Simulation summary

optB88-vdW//rev-vdW-DF2 run on dissociation of adsorbed CH3CH2OH into adsorbed CH3CHOH and H on Rh(111) (remark: the same calculation in rev-vdW-DF2 missed its lab check) finished: transition-state energy relative to the adsorbed reactant = 0.77 eV, ETS − E(gas-phase reactant) = -0.04 eV
r2SCAN+rVV10//rev-vdW-DF2 run on the reaction CH3C(C)NCHCHN* → CH3CC* + NCHCHN* on Al/Ni-terminated NiAl(110) (remark: the same calculation in rev-vdW-DF2 missed its lab check) finished: transition-state energy relative to the adsorbed reactant = 1.10 eV
r2SCAN+rVV10//rev-vdW-DF2 run on reaction N2H4* → 2 NH2* on Ir(111) precovered with 1.2 (MeCp) per nm², 1.61 nm² of surface per periodic cell (remark: the same calculation in rev-vdW-DF2 missed its lab check on clean surfaces' barriers) finished: transition-state energy relative to the adsorbed reactant = 0.34 eV, Ea,rev (from separately adsorbed products) = 1.55 eV
optB88-vdW//rev-vdW-DF2 run on decomposition of chemisorbed or physisorbed CO2 to surface-bound CO and O on Al/Co-terminated CoAl(110) (remark: the same calculation in rev-vdW-DF2 missed its lab check) finished: transition-state energy relative to the adsorbed reactant = 0.22 eV, ETS − E(gas-phase reactant) = -0.70 eV
r2SCAN+rVV10//rev-vdW-DF2 run on C6H6* → cyclo[CCHCHCHCHCH]* + H* on the Mo(321) surface (remark: the same calculation in rev-vdW-DF2 missed its lab check) finished: transition-state energy relative to the adsorbed reactant = 0.90 eV, ETS − E(gas-phase reactant) = -1.92 eV
r2SCAN+rVV10//rev-vdW-DF2 run on the reaction cyclo[SiSiSi]* → SiSiSi* on Ru(0001) (remark: the same calculation in rev-vdW-DF2 missed its lab check; an adsorbate's atoms are at most weakly bonded to each other) finished: transition-state energy relative to the adsorbed reactant = 0.47 eV
optB88-vdW//rev-vdW-DF2 run on the reaction CH3NH* → CH3* + NH* on Si-terminated PtSi(011) (axes b < a < c) (remark: the same calculation in rev-vdW-DF2 missed its lab check) finished: transition-state energy relative to the adsorbed reactant = 2.68 eV
RPBE//rev-vdW-DF2 run on the reaction SiH3SiHSiH3* → SiH3SiH* + SiH3* on Si-terminated Mo3Si(110) (remark: an adsorbate has partly split) finished: transition-state energy relative to the adsorbed reactant = 0.41 eV
r2SCAN+rVV10//rev-vdW-DF2 run on SiBrCl* dissociation to SiCl* + Br* over the hexagonal MoSi2(10-11) surface with Si termination (remark: the same calculation in rev-vdW-DF2 missed its lab check; the surface itself rearranges) finished: transition-state energy relative to the adsorbed reactant = 0.32 eV
optB88-vdW//rev-vdW-DF2 run on the reaction cyclo[CH(SiCl3)CHCHCHCH]* → cyclo[CH(SiCl2)CHCHCHCH]* + Cl* on Ni/Si-terminated NiSi(010) (axes b < a < c) (remark: the same calculation in rev-vdW-DF2 missed its lab check) finished: transition-state energy relative to the adsorbed reactant = 1.44 eV, ETS − E(gas-phase reactant) = -0.84 eV
rev-vdW-DF2 run on cyclo[CH(SiCl3)CHCHCHCH]* → cyclo[CH(SiCl2)CHCHCHCH]* + Cl* on Si-terminated C54-TiSi2(111) (remark: this method missed its lab check) finished: transition-state energy relative to the adsorbed reactant = 0.98 eV, ETS − E(gas-phase reactant) = 0.20 eV
RPBE//rev-vdW-DF2 run on Al(CH3)ClI* → Al(CH3)I* + Cl* on the Al-terminated Al3Ti(110) surface finished: transition-state energy relative to the adsorbed reactant = 0.20 eV, ETS − E(gas-phase reactant) = -0.80 eV